We ran ωB97M-V//ωB97X-D3(BJ) on the gas-phase ion-pair formation e⁻ + GeMe2(CF3) → GeMe(CF3)⁻ + CH3⁺ + e⁻ (remark: not checked against measurements) and found that its thermochemical onset at 0 K is 10.39 eV.

We ran r2SCAN meta-GGA on Ga on Zn's site next to Na on Zn's site in wurtzite ZnO (space group P63mc) (charge 0) (remark: such values missed their lab check, which had only other elements) and found that its initial-state ΔBE(Zn 2p) vs. defect-free crystal (single atom at r = 2.8 Å from defect center) is 0.07 eV, its initial-state ΔBE(Zn 2p) vs. defect-free crystal (single atom at r = 3.6 Å from defect center) is -0.18 eV, its zinc 2p initial-state chemical shift in binding energy, referenced to the perfect lattice and averaged over the 2 atoms in the lower-valued of 2 distinct sets lying 4.3 Å from the centre of the defect is -0.20 eV and its mean Zn 2p BE shift vs. defect-free bulk in the initial-state approximation (3 atoms 4.3 Å from the defect centre, higher-valued of 2 groups at this distance) is 0.23 eV.

We ran r²SCAN+rVV10 on gold cluster (n = 2) on a bare TiN(111) substrate with an titanium-terminated surface (most stable structure located, not reacted with the substrate) (remark: this method missed its lab check; the program warned about an electronic state; the slab's magnetism may be an artefact) and found that its binding energy per atom relative to isolated adatoms (positive = bound) is 0.06 eV, its adatom detachment energy (one atom, final state an isolated adatom) is 0.12 eV, its ΔE per atom relative to bulk metal is -0.78 eV and its per-atom atomisation energy of the adsorbed cluster into gas-phase atoms, leaving the clean slab is 4.59 eV.

We ran r2SCAN meta-GGA on a Ga atom (bonded to 4 O; 2.23 Å from the defect) at an O vacancy (charge +2; the missing O was bonded to 1 In, 2 Ga and 1 Zn; nearest metals Ga at 2.2 Å, Ga at 2.2 Å, In at 2.3 Å, Zn at 2.7 Å and In at 3.3 Å) in amorphous InGaZnO4 (remark: such values missed their lab check; a learned potential made the glass) and found that its nuclear quadrupole coupling constant C_Q of ⁷¹Ga is -6.6 MHz and its electric field gradient asymmetry parameter is 0.36.

When the polar dissociation of an isolated IrH2Cl molecule to IrHCl⁺ and H⁻ by electron impact is calculated with r²SCAN-D4//ωB97X-D3(BJ) (remark: not checked against measurements), the thermochemical onset at 0 K is 11.42 eV.

We ran ωB97M-V//PBE0-D3(BJ) on the gas-phase reaction GeMe3(NCO) → GeMe3 + NCO (remark: not checked against measurements) and found that its BDE_298 is 438.1 kJ mol⁻¹, its ΔG (298 K, 1 bar) is 392 kJ mol⁻¹, its ΔG (500 K, 1 bar) is 360 kJ mol⁻¹ and its ΔG (700 K, 1 bar) is 327 kJ mol⁻¹.

When the gas-phase reaction CHCCHCCF2 → CHCCCCF2 + H is calculated with a collision-limit estimate on PBE0-D3(BJ) with Lindemann falloff (remark: not checked against measurements), the log10(k_max / s⁻¹) at 300 °C in 100 Pa N2, with k_max an upper bound on the rate constant is -12.3.

When a surface W atom (bonded to H and 10 W; level with the adsorbate-free surface's top heavy atom; one of 2 alike) beside intact adsorbed HfCp(NMe2)3 on bare W(110) (coverage 0.88 per nm²) is calculated with r²SCAN on r²SCAN+rVV10 geometries, the initial-state Bader charge of W (no core hole) is -0.01 e and the QTAIM charge of W in the presence of the core hole, including the hole's charge is -0.58 e.

When cyclic C(CH2CH3)CH2CH2CHCH adsorbed on Al-terminated RuAl(100) is calculated with rev-vdW-DF2 (remark: this method missed its lab check), the ΔE_f [CH4(g)/H2(g) reference] is 5.25 eV.

We ran r²SCAN+rVV10 on monolayer HfSe2 on monolayer GaSe in antiparallel AbbA BaC stacking (sites labeled bottom to top, uppercase for anions and lowercase for cations, strained to the same lattice parameter) (remark: not checked against measurements) and found that its VBM at Γ relative to the vacuum level above is -5.907 eV, its share of the VBM partial charge density in layer 1 from the bottom is 0.00 %, its share of the VBM partial charge density in layer 2 from the bottom is 100 %, its vacuum-aligned CBM at M (top-side vacuum reference) is -4.976 eV, its layer 1 contribution to the CBM (layers counted from the bottom) is 1 % and its layer 2 contribution to the CBM (layers counted from the bottom) is 99 %.

We ran PBE0-D3(BJ)/SMD//B3LYP-D4 with no outer waters on the aqueous conversion of [La(OH)2(H2O)5]⁺ (distorted pentagonal bipyramidal, singlet) to [La(OH)2(H2O)3]⁺ (square pyramidal, singlet) (balanced by liquid water) (remark: not checked against measurements) and found that its standard Gibbs free energy change at 25 °C is -15.7 kJ mol⁻¹.

We ran r²SCAN+rVV10 on the reaction O-H* + HfCl4 → O-HfCl3* + HCl (first ligand exchange) on hydroxylated anatase TiO2(001) with 4.7 terminal OH/nm² (1.28 nm² simulation cell) (remark: not checked against measurements) and found that its E_ads before reaction (negative = bound) is -1.53 eV, its E_rxn (separated products vs. separated reactants) is -0.75 eV, its E_rxn with the gaseous product still adsorbed, relative to the separated reactants is -1.10 eV and its desorption energy of the volatile product is 0.35 eV.

We ran ωB97M(2)//PBE0-D3(BJ) on the gas-phase reaction AlH2(SiH3) → AlH2 + SiH3 (remark: not checked against measurements) and found that its BDE_298 is 291.6 kJ mol⁻¹.

When the gas-phase reaction Li(iPr-amd) → Li + iPr-amd (iPr-amd: N,N'-diisopropylacetamidinato) is calculated with ωB97M-V//PBE0-D3(BJ) (remark: not checked against measurements), the BDE_298 is 374.9 kJ mol⁻¹, the ΔG (298 K, 1 bar) is 336 kJ mol⁻¹, the ΔG (500 K, 1 bar) is 309 kJ mol⁻¹ and the ΔG (700 K, 1 bar) is 283 kJ mol⁻¹.

When dissociative ionization of gaseous BCl2(NH2) into BCl(NH2) + Cl⁺ + 2 e⁻ by electron impact is calculated with B2GP-PLYP-D3(BJ)//ωB97X-D3(BJ) (remark: not checked against measurements), the thermochemical onset at 0 K is 17.99 eV.

We ran RPBE ΔSCF on r²SCAN+rVV10 geometries on a surface Ni atom (bonded to 12 Ni; 2.0 Å below the surface's top heavy atom; one of 16 alike) of bare Ni(111) (remark: its calibration, in a metal, may not carry over; about the mean of a spin-split line) and found that its BE(Ni 2p3/2) relative to the Fermi edge with single-line experimental calibration is 852.02 eV.

We ran r2SCAN meta-GGA on an Li atom dissolved interstitially in amorphous Si4O5N2 (charge state +1, E_F at midgap, averaged over the lowest-energy site of each cell) (remark: not checked against measurements; a learned potential made the glass) and found that its solution energy relative to bulk Li is -1.36 eV and its incorporation energy relative to an isolated Li atom is -2.94 eV.

When a (0001) slab of Ni2Al3 (space group P-3m1) (outer planes as cut: Al/Al/Ni/Al at depths of 0.0/1.4/2.5/3.2 Å, axes: 4.0 × 4.0 × 4.9 Å) is calculated with RPBE//rev-vdW-DF2 (remark: not checked against measurements), the WF is 4.33 eV.

We ran r2SCAN meta-GGA on Heusler Ru2NbAl (r²SCAN geometry) (remark: its Fermi surface is small, so slight doping could change this greatly; it has a gap, or nearly one, in some functional, so may be no metal) and found that its v_F (Fermi-surface average) is 3.61 ×10⁵ m/s.

When the reaction RuCp2 → Ru(C5H5)* + C5H5* (RuCp2 = bis(cyclopentadienyl)ruthenium) on bare Mo(110) slab (supercell area 1.12 nm², p_gas = 10 Pa) is calculated with transition-state theory on r²SCAN+rVV10 (remark: this method missed its lab check on sticking probabilities; a higher saddle may lie on the way; crowded by its periodic images; the adsorbed molecule has a nearly broken bond; with estimated vibrations), the lg(A/s⁻¹) for the forward reaction of the adsorbed reactant, T = 250 °C is 12.4 and the log10 k_fwd (k_fwd in s⁻¹, adsorbed reactant) at 250 °C is 2.7.

When the complex formed by indium at a substitutional site and selenium at a substitutional site in diamond cubic Si (charge +1, atom: Se with 3 Si at 2.45 Å and 1 In at 2.77 Å, part of the defect) is calculated with PBEsol ΔSCF on r²SCAN geometries (remark: such values missed their lab check, which had only other elements; one k-point can split like atoms by about 0.3 eV; less sure, as charge may have moved towards the hole), the Se 3d BE shift referenced to the selenium-on-silicon defect with charge 0 is 0.66 eV.

We ran B3LYP-D4/C-PCM on the second transition state in the aqueous cleavage of the Al-O bond of Al(OH)2(H2O)-OSi(OH)3 (a cluster model of a silicate of Al) by NH3 (3 further explicit waters, etchant at 1 mol/L, a path on which the metal first binds the new group; at this point: 2 H transfers) and found that its length of the Al–O bond to the leaving group is 1.935 angstrom and its magnitude of the unstable-mode frequency is 334 1/cm.

When the complex formed by substitutional carbon on the aluminum site and the oxygen self-interstitial in sapphire (Al2O3) (charge +2, spin 1/2, about C1 symmetry, nucleus: C with 4 O at 1.37 to 1.41 Å, part of the defect, 2.83 Å from the atom with the most spin) is calculated with r²SCAN on HSE06 geometries, the Voronoi spin population of the atom is 0.001 electrons.

We ran transition-state theory with Eckart tunneling on ωB97M-V//ωB97X-D3(BJ) on the addition reaction MoO2I2 + NH3 → Mo(NH2O)(OH)I2 in the gas phase (remark: not checked against measurements; part of the path wasn't followed, so the barrier may be higher; needs a change of spin, so may be far slower; may be far slower at low pressure) and found that its log10 of the reactive fraction of collisions (spin-triplet route, 100 °C, infinite-pressure limit) is -41.5, its log10 of the reactive fraction of collisions (spin-triplet route, 200 °C, infinite-pressure limit) is -33.7, its log10 of the reactive fraction of collisions (spin-triplet route, 300 °C, infinite-pressure limit) is -28.6 and its log10 of the reactive fraction of collisions (spin-triplet route, 400 °C, infinite-pressure limit) is -25.0.